Simulation summary

crystal & space group & system & functional & remark & result \\
\hline
ordered In$_{0.2}$Al$_{0.8}$As$_{0.8}$Sb$_{0.2}$ & R3m, no. 160 & -0.5% biaxial strain in the (0001) plane & MACE-MPA-0 (machine-learned potential) & - & E(ε) − E(0) 0.512 meV per atom; direction-averaged in-plane stress σ$_{ip}$ (positive for tension) -0.644 GPa \\
Y4Ir7Pb6 & Im-3m & +1% uniaxial strain along [001] & PET-MAD-S 1.6 (machine-learned potential) & - & E(ε) − E(0) 1.028 meV per atom; applied uniaxial stress (σ > 0 for tension) 1.643 GPa \\
DyCuNiGe$_2$ & I-4m2, no. 119 & -4.5% uniaxial strain along [100], other dimensions held & MACE-MPA-0 (machine-learned potential) & - & E(ε) − E(0) 19.58 meV per atom; applied uniaxial stress (σ > 0 for tension) -8.662 GPa \\
ordered Ba$_{0.5}$Sr$_{0.5}$AgAuSnSe$_4$ & P2, no. 3 & +2% biaxial strain in the (001) plane, other dimensions held & DFT (r2SCAN) & - & E(ε) − E(0) 5.104 meV per atom; direction-averaged in-plane stress σ$_{ip}$ (positive for tension) 1.452 GPa \\
Lu$_2$Br$_5$ & P2$_1$/m, no. 11 & +3% uniaxial strain along [010], other dimensions held & rVV10 & - & E(ε) − E(0) 5.254 meV per atom; applied uniaxial stress (σ > 0 for tension) 1.855 GPa \\
Sc4C2SbAs & P-6m2 & +0.5% biaxial strain in the (11-20) plane & PET-MAD-S 1.6 (machine-learned potential) & - & E(ε) − E(0) 0.495 meV per atom; direction-averaged in-plane stress σ$_{ip}$ (positive for tension) 0.888 GPa \\
CdMoF$_6$ & R-3, no. 148 & +0.8% biaxial strain in the (0001) plane & PET-OMat-S (machine-learned potential) & doubtful: it relaxed to a cell whose proportions differ from the given one's by over 8% & E(ε) − E(0) 0.088 meV per atom; direction-averaged in-plane stress σ$_{ip}$ (positive for tension) 0.113 GPa \\
In$_6$AlSb$_7$ & R3m, no. 160 & +1.5% uniaxial strain along [1-100], other dimensions held & BEEF-vdW & - & E(ε) − E(0) 1.578 meV per atom; applied uniaxial stress (σ > 0 for tension) 0.925 GPa \\
Ba$_2$Ga$_3$Al$_4$Ge & P-4m2, no. 115 & +3% biaxial strain in the (001) plane & PET-MAD-S 1.6 (machine-learned potential) & - & E(ε) − E(0) 11.45 meV per atom; direction-averaged in-plane stress σ$_{ip}$ (positive for tension) 2.589 GPa \\
Ta2Ir5Co & Amm2 & +0.5% biaxial strain in the (001) plane & PET-OMat-S (machine-learned potential) & - & E(ε) − E(0) 1.348 meV per atom; direction-averaged in-plane stress σ$_{ip}$ (positive for tension) 2.925 GPa \\
ordered Sc$_{0.2}$In$_{0.6}$Al$_{0.2}$N & Imm2, no. 44 & +1% biaxial strain in the (001) plane & GAM & - & E(ε) − E(0) 1.251 meV per atom; direction-averaged in-plane stress σ$_{ip}$ (positive for tension) 1.435 GPa \\
CsCl-type MnPd & - & -2.4% biaxial strain in the (001) plane & hybrid DFT (HSE06) & not the ground state; doubtful & E(ε) − E(0) -10.56 meV per atom \\